{"compound": "trigonal HfRuBr6", "space_group": "P-31m, no. 162", "method": "HSE06+D3", "density ρ [g cm⁻³]": 5.162, "average nearest-neighbor distance [Å]": 2.543, "unit-cell parameter a [Å]": 6.815, "unit-cell edge length c [Å]": 6.071, "mean bond length at the Br site for 2-fold coordination [Å]": 2.568}
{"compound": "tetragonal Rb2PI5", "space_group": "I4mm, no. 107", "method": "HISS", "calculated minimum vertical band gap [eV]": 2.942, "hole effective mass (harmonic mean over directions) [m_0]": 1.549, "G_VRH [GPa]": 4.91, "Hill Young's modulus EH [GPa]": 12.50, "c11 [GPa]": 15.05, "c12 [GPa]": 5.26}
{"compound": "Fe2CrCSn", "space_group": "P4/mmm", "method": "DFT (PBEsol)", "remark": "without LO-TO splitting", "highest Γ-point phonon frequency [cm-1]": 644}
{"compound": "tetragonal MoAl3Cu2", "space_group": "P4/mmm, no. 123", "method": "DFT (r2SCAN)", "remark": "doubtful", "mean density of states in a window of roughly ±0.2 eV centred on EF [states/eV per atom]": 0.536}
{"compound": "CaGa2Sb2O7", "space_group": "R32", "method": "DFT (r2SCAN)", "volume [Å3/atom]": 16}
{"compound": "orthorhombic ordered Hf0.5Zr0.5B2", "space_group": "Pmma, no. 51", "system": "2 + 2 superlattice", "method": "DFT (r2SCAN)", "room-temperature resistivity [micro-ohm cm]": 5}
{"compound": "CdI2-type SiS2", "space_group": "P-3m1", "method": "PET-OMat-S+D3(BJ) (machine-learned potential)", "mean phonon thermal conductivity κph at a temperature of 300 K [W/mK]": 27.62, "κ_lat ⊥ c at 300 K [W/mK]": 40.22, "lattice thermal conductivity parallel to c (300 K) [W/mK]": 2.442, "Tr(κL)/3 at 300 K with zero isotopic mass variance [W/mK]": 28.03}
{"compound": "tetragonal SrNiRuGe2", "space_group": "I-4m2, no. 119", "system": "-1.5% biaxial strain in the (001) plane", "method": "MACE-MPA-0 (machine-learned potential)", "remark": "without LO-TO splitting", "highest Γ-point phonon frequency [cm-1]": 237}